intermetallic BaAg2Ga (R-3m, #166) was studied in DFT (LDA), where its density of states within about 0.2 eV of the Fermi level equals 0.534 states/eV per atom and its mean Fermi velocity equals 5.837 10⁵ m/s.
intermetallic TiRh5 (Cmmm, #65) (at 15 GPa) was studied in DFT (PBEsol), where its density of states within about 0.2 eV of the Fermi level equals 0.994 states/eV per atom.
Within optPBE-vdW, zinc tin lead antimonide (Zn2SnPbSb4) (I-4, #82) (at 3 GPa) is found to have a density of states within about 0.2 eV of the Fermi level of 0.086 states/eV per atom.
Within r²SCAN+SOC, vanadium platinum boride (V3PtB4) (Pmmm, #47) is found to have a density of states within about 0.2 eV of the Fermi level of 0.717 states/eV per atom.
Within vdW-DF-cx, BaRh2B2 (I4/mmm) is found to have a density of states within about 0.2 eV of the Fermi level of 0.255 states/eV per atom.
Within HSE12s, intermetallic La3Rh2In3 (P-62m, #189) (using the Sc3Rh2In3 cell parameters) is found to have a density of states within about 0.2 eV of the Fermi level of 0.626 states/eV per atom.
potassium cadmium fluoride (K2CdF6) (Fm-3m, #225) (using the Rb2CdF6 cell parameters) was studied in DFT (PBEsol) (remark: doubtful: a missing or small moment may come from starting with too little spin, or none), where its density of states within about 0.2 eV of the Fermi level equals 0.987 states/eV per atom.
Within hybrid DFT (HSE06), Sn2SiC (P3m1, #156) (uniaxial strain ∥ [0001]: +2%) is found to have a density of states within about 0.2 eV of the Fermi level of 0.106 states/eV per atom, an energy relative to the unstrained cell of 4.949 meV/atom and a uniaxial stress, positive in tension of 3.737 GPa.
Within optB88-vdW, RuWO5 (Amm2) is found to have a density of states within about 0.2 eV of the Fermi level of 0.255 states/eV per atom.
Within hybrid DFT (HSE06), titanium nickel silicide (TiNi2Si2) (I4/mmm, #139) is found to have a density of states within about 0.2 eV of the Fermi level of 0.513 states/eV per atom, a shear modulus (Hill average) of 62.30 GPa, a Young's modulus (Hill average) of 167.9 GPa, an elastic constant C11 of 211.3 GPa, an elastic constant C12 of 157.4 GPa and an elastic constant C13 of 156.0 GPa.
Within HISS+SOC, intermetallic Sc2Al3 (P4/m, #83) is found to have a density of states within about 0.2 eV of the Fermi level of 0.412 states/eV per atom.
Hf3SSe4Te (P3m1) (+1% uniaxial strain along [11-20], other dimensions held) was studied in rVV10, where its density of states within about 0.2 eV of the Fermi level equals 0.203 states/eV per atom, its energy relative to the unstrained cell equals 0.781 meV/atom and its uniaxial stress, positive in tension equals 1.033 GPa.
ordered Sn0.875Ge0.125 (Cm, #8) was studied in DFT (PBEsol), where its density of states within about 0.2 eV of the Fermi level equals 0.088 states/eV per atom.
Within DFT (PBEsol), intermetallic Zr2Mo3Ir (R-3m, #166) (+4.5% shear deformation between [11-20] and [1-100]) is found to have a density of states within about 0.2 eV of the Fermi level of 0.765 states/eV per atom, an energy relative to the unstrained cell of 7.602 meV/atom and a shear stress of 3.050 GPa.
RuPt2AuAl2 (P-4m2) (on the lattice of RuPt2CuAl2) was studied in r²SCAN+SOC, where its density of states within about 0.2 eV of the Fermi level equals 0.594 states/eV per atom.
Within optB86b-vdW, TaRhCoZn (I-4m2) is found to have a density of states within about 0.2 eV of the Fermi level of 0.376 states/eV per atom and a mean Fermi velocity of 5.115 10⁵ m/s.